Formula	Space group	Functional	Result	measured
CaCs₄F₆	R3̄m	HSE	theoretical VBM–CBM gap 6.67 eV	-
CaCeO₈V₂	I4̄m2	r²SCAN+rVV10	net magnetization 0.00 μB/atom	-
Hg₄Rh	Im3̄m	GGA-PBEsol	ωln 6.4 meV; intrinsic London penetration depth 68 nm; intrinsic coherence length ξ0 249 nm; superconducting gap anisotropy on the Fermi surface 18 %; λep⟨(ħω)²⟩ 52 meV²	-
Te₂Zr₃	I4/mmm	r²SCAN+rVV10, from the optical spectrum	Drude plasma frequency 2.97 eV	-
Ge3Si2H2I2	P-3m1	r²SCAN+D4	theoretical Kane energy at the minimum direct band gap 0.00 eV; theoretical absorption onset relative to the band gap 0.68 eV	-
Ba₃NPd	Cmcm	GGA-PBEsol	net magnetization 0.00 μB/atom	-
BiKS₂	P2₁/c	G0W0 from r²SCAN (with r²SCAN's spin-orbit coupling added)	theoretical direct bandgap Eg,dir (G0W0 with SOC) 2.16 eV; theoretical offset of the smallest direct gap above the band gap in G0W0 with SOC 0.14 eV	-
CaSiSr	Pnma	r²SCAN+rVV10	theoretical Kane energy at the minimum direct band gap 2.04 eV; theoretical absorption onset relative to the band gap 0.06 eV	-
NaCaP	Pnma	GGA-PBEsol	E_form -0.80 eV atom⁻¹	-
TlAlSe2	I4/mcm	a fit to the RPA's screening (on r²SCAN's bands)	screening wavenumber 1.18 Å⁻¹	-
LiNbO3-type ZnGeO3	R3c	HSE	E_form -1.57 eV atom⁻¹	-
Zr6OsPb2	P-62m	isotropic Eliashberg theory in PBEsol	isotropic Eliashberg Tc 7.8 K	-
CuLaSi₃	I4mm	isotropic Eliashberg theory in PBEsol	isotropic Eliashberg Tc 2.3 K	-
CdHgPd₂	I4/mmm	r²SCAN	E_form -0.36 eV atom⁻¹	-
P₂SnY(101̄4) slab	R3̄m	r²SCAN	workfunction 4.05 eV	-
BCo₂	I4/mcm	LDA	net magnetization 0.51 μB/atom	saturation moment per atom 0.507 μB (Al2Cu type, bulk magnetic measurements)